Simulation summary

- tI-Na2ZnSn5: PBE magnetic moment 0.00 μB per atom
- K2VF5·H2O (C2/c): r2SCAN+U (remark: the magnetic order is undecided) magnetic moment 0.18 μB per atom
- MgAuGa (P-62m): PBE magnetic moment 0.00 μB per atom
- cesium sodium bromide Cs2NaBr3 (Immm): r2SCAN+rVV10 magnetic moment 0.00 μB per atom
- Sr3Co2Te2O12 (P1): r2SCAN+rVV10 magnetic moment 0.00 μB per atom
- Ba2SbH (I-42d): PBE magnetic moment 0.00 μB per atom
- cesium silver scandium fluoride Cs2AgScF6 (P4/mmm): r²SCAN magnetic moment 0.00 μB per atom
- rubidium potassium nickel hydride Rb2K2NiH4 (I4/mmm): r2SCAN+rVV10 magnetic moment 0.00 μB per atom
- nickel cobalt uranium oxide Ni4Co2U2O11 (I4/mmm): r2SCAN+U magnetic moment 0.00 μB per atom
- As2O2Cl6 (C2/m): r2SCAN+D4 magnetic moment 0.00 μB per atom
- KFeF4 (Cmc21): r2SCAN+rVV10 magnetic moment 0.00 μB per atom
- calcite LuBO3 (R-3c): r2SCAN+rVV10 magnetic moment 0.00 μB per atom
- Ti8Co16Ga3Ge4C2 (Fmmm): r²SCAN magnetic moment 0.45 μB per atom
- KHg2(SO3)Cl3 (Cmc21): r2SCAN+rVV10 magnetic moment 0.00 μB per atom
- Al2VO4(PO4) (C2): r2SCAN+U magnetic moment 0.00 μB per atom
- lutetium zinc gallium oxide LuZnGaO4 (R3m): r²SCAN magnetic moment 0.00 μB per atom